Task: estimate the AMSET without the carriers' screening of phonons (r2SCAN's bands fitted to HSE06's, with spin-orbit coupling) result for monoclinic lithium tin selenide Li₂SnSe₃ (Cc).
Answer: Seebeck coefficient with 10¹⁹ electrons per cm³ at 900 K by AMSET -332 μV/K, rate at which polar phonons scatter electrons in the pure crystal at 900 K 302.2 per ps and share of polar phonons in the pure crystal's scattering of electrons at 900 K 86 %

Task: estimate the hybrid DFT (HSE06) result for cubic Sr₄SeS₃ (Pm3̄m).
Answer: net magnetic moment 0.0 μB/atom

Q: What does r2SCAN+rVV10 give for the (010) facet of orthorhombic Ca-La-Ir compound Ca₂LaIr (Cmcm)?
A: The surface energy is 0.6 J/m2.

Task: estimate the G0W0@r2SCAN (with r2SCAN's spin-orbit coupling added) result for monoclinic Ag₂CdGeSe₃S (Cm).
Answer: computed least direct gap by G0W0 with spin-orbit coupling 1.04 eV and computed excess of the least direct gap over the band gap by G0W0 with spin-orbit coupling 0.00 eV

Task: estimate the DFT (r2SCAN) result for the (0001) facet of hexagonal hafnium tantalum aluminum carbide HfTaAlC (P6₃mc).
Answer: surface energy 2.3 J/m2

Task: estimate the AMSET without the carriers' screening of phonons (r2SCAN's bands fitted to HSE06's, with spin-orbit coupling) result for ilmenite-type CuVO₃ (R3̄).
Answer: share of polar phonons in the pure crystal's scattering of electrons at 300 K 85 %, ratio of the best axis's peak power factor with electrons at 300 K by AMSET to the worst axis's at that doping 4.5, peak power factor with electrons at 300 K by AMSET along the best axis 21.0 μW/(cm K²), conductivity with 10¹⁹ electrons per cm³ at 300 K by AMSET 14 S/cm and mobility with 10¹⁹ electrons per cm³ at 300 K by AMSET 9 cm²/(V s)

Q: What does DFT (r2SCAN) give for the (101̄0) facet of trigonal hafnium indium nitride Hf₆In₂N (P3̄m1)?
A: The surface energy is 1.6 J/m2.

Task: estimate the DFT (r2SCAN) result for rhombohedral NaOCN (R3m).
Answer: density 1.95 g/cm³, energy above competing phases 79 meV/atom and cohesive energy 5.12 eV/atom
Experimentally, it has a density of 1.937 g/cm³ (F5_1 type).